{"formula": "Ba2HgSb2 (barium mercury antimonide)", "sg": "Cmc21, no. 36", "xc": "r²SCAN shifted to the HSE06 gap with spin–orbit coupling", "calculated onset energy in excess of the band gap Eg [eV]": 0.14, "photon energy hν at the 10 per micron onset of direct absorption [eV]": 1.65, "direct absorption coefficient at 589 nm [per μm]": 30, "theoretical maximum power conversion efficiency of a 0.5 μm thick solar cell from direct absorption [%]": 10.1}